Task: estimate the HSE06+BSE result for BaAg2TiF8 (P2/m).
Answer: binding energy of the lowest direct exciton 1.385 eV and energy of the lowest bright exciton 2.559 eV